Calculated properties

Q: What does rev-vdW-DF2 give for O₅PdS₂ (C2/c, #15) (+2.4% isotropic strain within the (010) plane)?
A: The elastic strain energy is 0.486 meV/atom and the mean in-plane stress (negative in compression) is 0.406 GPa.

Task: estimate the SevenNet-l3i5 (machine-learned potential) result for RhNi4 (I4/mmm) (-2% biaxial strain in the (001) plane).
Answer: elastic strain energy 4.857 meV/atom and mean in-plane stress (negative in compression) -3.607 GPa

Task: estimate the SevenNet-l3i5 (machine-learned potential) result for ordered In₀.₂₅Sc₀.₇₅N (R3m, #160) ((0001) in-plane biaxial strain of +3.6%, no out-of-plane cell relaxation).
Answer: elastic strain energy 35.63 meV/atom and mean in-plane stress (negative in compression) 9.775 GPa

Q: What does PBEsol give for AgAlCu₂ (Pm, #6) (under uniaxial strain of +1.2% in the [010] direction) (remark: doubtful)?
A: The elastic strain energy is 0.485 meV/atom.